Within DFT-r2SCAN, HfZr3Re6Zn2 (space group P3m1) is found to have a volume of 17.1 A^3/atom.
Within DFT-r2SCAN, GeN (space group P3m1) is found to have a volume of 14.6 A^3/atom.
Within r²SCAN+rVV10, CuTiS2 (space group Fdd2) is found to have a volume of 16.2 A^3/atom.
Ba2Ag4O3 (space group C2/m) was studied in DFT-r2SCAN, where its volume equals 18.2 A^3/atom.
Rh2FeGa (space group Cmcm) was studied in DFT-r2SCAN, where its volume equals 13.4 A^3/atom.
Within r²SCAN+rVV10, Pd2SnBi2 (space group Cmcm) is found to have a volume of 23.3 A^3/atom.
Within r²SCAN+U, MnFeO3 (space group P-1) is found to have a volume of 10.2 A^3/atom.
BiPd2ZrS6 (space group Pm) was studied in r²SCAN+rVV10, where its volume equals 21.6 A^3/atom.
Within r²SCAN+rVV10, GeSb2O7 (space group P2_12_12) is found to have a volume of 10.8 A^3/atom.
Within r²SCAN+rVV10, Cu2Zn3S4 (space group Cm) is found to have a volume of 18.3 A^3/atom.
Na2Cd3S6 (space group P-4m2) was studied in r²SCAN+rVV10, where its volume equals 24.4 A^3/atom.
Within r²SCAN+rVV10, ZrMoO5 (space group P2_1/c) is found to have a volume of 12.7 A^3/atom.
Cu3RuO5 (space group P-1) was studied in DFT-r2SCAN, where its volume equals 11.6 A^3/atom.
Within r²SCAN+rVV10, CoAl2Se4 (space group P21/m) is found to have a volume of 22.6 A^3/atom.
Within r²SCAN+U+rVV10, FeNb2O7 (space group Cmmm) is found to have a volume of 12.5 A^3/atom.
Within DFT-r2SCAN, Co3Rh5 (space group P6_3/mmc) is found to have a volume of 12.9 A^3/atom.
Ni3Cu13 (space group Amm2) was studied in DFT-r2SCAN, where its volume equals 11.2 A^3/atom.
Within DFT-r2SCAN, ScCo2Pt (space group P4mm) is found to have a volume of 14.7 A^3/atom.
Cs2RbFe2GaO6 (space group P2_1) was studied in DFT-r2SCAN, where its volume equals 17.8 A^3/atom.
Within DFT-r2SCAN, Sr2ZnSiS5 (space group P4/nmm) is found to have a volume of 26.7 A^3/atom.
Within DFT-r2SCAN, Co2Ni4B (space group P2_1/c) is found to have a volume of 9.8 A^3/atom.
Within r²SCAN+rVV10, NbNi2P2 (space group P-3m1) is found to have a volume of 13.4 A^3/atom.
LaNiSb (space group P6_3/mmc) was studied in DFT-r2SCAN, where its volume equals 23.8 A^3/atom.
MoC (space group I4_1md) was studied in DFT-r2SCAN, where its volume equals 10.3 A^3/atom.